At the hybrid DFT (HSE06) level, Br4Cs8I3 (C2/m, No. 12) shows a theoretical electronic band gap of 0.49 eV.

At the DFT (PBEsol) level, intermetallic Fe7Pt (Im-3m, No. 229) shows a current-weighted carrier mean free path ℓ (300 K) of 31 nm and a conductivity spin polarization (σ_maj − σ_min)/(σ_maj + σ_min) of 78 %.